Experimentally, TiN (Fm-3m) has a shear modulus of 173 GPa (Brillouin scattering), a Young's modulus of 340 GPa, a C11 of 625 GPa (cubic) and a C12 of 165 GPa (cubic). Within DFT-PBEsol, δ-titanium(III) nitride is found to have a density of states within about 0.2 eV of the Fermi energy of 0.400 states/eV per atom, an average Fermi velocity of 7.373 10⁵ m/s, a G$_{VRH}$ of 200.3 GPa, a Young's modulus (Voigt–Reuss–Hill average) of 492.1 GPa, an elastic stiffness c11 of 642.9 GPa and an elastic stiffness c12 of 131.6 GPa.
nickel monosilicide (NiSi) (F$\bar{4}$3m) (P = 12 GPa) was studied in DFT (LDA), where its density of states within about 0.2 eV of the Fermi energy equals 0.424 states/eV per atom and its average Fermi velocity equals 9.234 10⁵ m/s.
MoSi$_{4}$C$_{5}$ (P3m1) was studied in DFT-PBEsol, where its density of states within about 0.2 eV of the Fermi energy equals 0.157 states/eV per atom.
Within optB86b-vdW, CoPt$_{2}$Si$_{6}$ (Immm) (constrained to the CoNi$_{2}$Si$_{6}$ lattice) is found to have a density of states within about 0.2 eV of the Fermi energy of 0.141 states/eV per atom.
Within DFT-PBEsol, SnV$_{4}$Ge$_{5}$ (I$\bar{4}$) (constrained to the SnSi$_{4}$Ge$_{5}$ lattice) is found to have a density of states within about 0.2 eV of the Fermi energy of 0.696 states/eV per atom.
Li2IrOsO6 (R-3) was studied in DFT-PBEsol, where its density of states within about 0.2 eV of the Fermi energy equals 0.433 states/eV per atom.
MnCoPd$_{3}$Cu$_{3}$ (P$\bar{4}$m2) was studied in DFT-r2SCAN, where its density of states within about 0.2 eV of the Fermi energy equals 1.035 states/eV per atom, its spin polarization P close to the Fermi level equals -71.46 % and its largest local spin magnetic moment μ$_{spin}$ equals 4.116 Bohr magnetons.
Within DFT-PBEsol, HfZrSi$_{2}$ (Pmc2$_{1}$) (strained +1.2% in shear between [001] and [010]) is found to have a density of states within about 0.2 eV of the Fermi energy of 0.255 states/eV per atom.
Within DFT-r2SCAN, Pb$_{2}$SbF (P4/mmm) is found to have a density of states within about 0.2 eV of the Fermi energy of 0.266 states/eV per atom and an average Fermi velocity of 5.848 10⁵ m/s.
HfNbNi$_{6}$ (P$\bar{6}$m2) was studied in DFT-PBE, where its density of states within about 0.2 eV of the Fermi energy equals 0.583 states/eV per atom.
Within DFT-PBEsol, NiAs-type nickel monotelluride (biaxial ε$_{∥}$ = -0.5%, (0001) plane) is found to have a density of states within about 0.2 eV of the Fermi energy of 0.590 states/eV per atom, an average Fermi velocity of 4.954 10⁵ m/s, an E$_{strain}$ of 0.558 meV/atom and an average in-plane normal stress (+ tensile, − compressive) of -1.044 GPa.
Within DFT-PBE, GeIn (Pm$\bar{3}$m) (constrained to the PdIn lattice) is found to have a density of states within about 0.2 eV of the Fermi energy of 0.455 states/eV per atom, an average Fermi velocity of 13.54 10⁵ m/s, an elastic stiffness c11 of 119.8 GPa, an elastic stiffness c12 of 155.6 GPa and an elastic stiffness c44 of 37.40 GPa.
CrPI (P$\bar{6}$m2) was studied in DFT (LDA), where its density of states within about 0.2 eV of the Fermi energy equals 0.620 states/eV per atom, its spin polarization P close to the Fermi level equals 61.12 % and its largest local spin magnetic moment μ$_{spin}$ equals 3.709 Bohr magnetons.
Within DFT-PBEsol, TiNbAlC (P$\bar{3}$m1) (remark: doubtful: the k-mesh, or the interpolation on it, may be too coarse) is found to have a density of states within about 0.2 eV of the Fermi energy of 0.301 states/eV per atom.
Within DFT-PBEsol, ScZrRu$_{3}$Ni$_{3}$ (P$\bar{4}$m2) is found to have a density of states within about 0.2 eV of the Fermi energy of 1.022 states/eV per atom.
MnFeAl$_{2}$ (P4/mmm) (-1% [100] uniaxial strain) was studied in optB86b-vdW, where its density of states within about 0.2 eV of the Fermi energy equals 0.799 states/eV per atom, its average Fermi velocity equals 2.677 10⁵ m/s, its spin polarization P close to the Fermi level equals -55.23 % and its largest local spin magnetic moment μ$_{spin}$ equals 2.123 Bohr magnetons.
Within optB88-vdW, Ba2RuTaO6 (Fm-3m) is found to have a density of states within about 0.2 eV of the Fermi energy of 0.372 states/eV per atom, a spin polarization P close to the Fermi level of -79.87 % and a largest local spin magnetic moment μ$_{spin}$ of 0.709 Bohr magnetons.
MnTe (P63/mmc) (+0.5% biaxial strain in the (11-20) plane) was studied in DFT (LDA) (remark: doubtful), where its density of states within about 0.2 eV of the Fermi energy equals 0.228 states/eV per atom.
Within SCAN, TaCo$_{2}$Ag (Fm$\bar{3}$m) (constrained to the TaRu$_{2}$Ag lattice) (remark: doubtful) is found to have a density of states within about 0.2 eV of the Fermi energy of 0.639 states/eV per atom and a spin polarization P close to the Fermi level of -27.46 %.
gallium(III) antimonide (GaSb) (I$\bar{4}$m2) was studied in DFT-PBEsol, where its density of states within about 0.2 eV of the Fermi energy equals 0.390 states/eV per atom, its average Fermi velocity equals 12.10 10⁵ m/s and its relative energy vs. the wurtzite polymorph equals 116.8 meV/atom.
Nb$_{2}$Ta$_{3}$Ru$_{3}$ (R$\bar{3}$m) was studied in BLYP, where its density of states within about 0.2 eV of the Fermi energy equals 1.040 states/eV per atom.
Within DFT-r2SCAN, LiFeP (P4/nmm) is found to have a density of states within about 0.2 eV of the Fermi energy of 0.481 states/eV per atom.
Within DFT-r2SCAN, Cu2CoGa (Fm-3m) is found to have a density of states within about 0.2 eV of the Fermi energy of 0.874 states/eV per atom, an average Fermi velocity of 3.012 10⁵ m/s, a spin polarization P close to the Fermi level of -64.16 % and a largest local spin magnetic moment μ$_{spin}$ of 1.429 Bohr magnetons.
CoPt$_{2}$NiGe$_{4}$ (Pm) (+1.6% [100] uniaxial strain) was studied in WC, where its density of states within about 0.2 eV of the Fermi energy equals 0.365 states/eV per atom.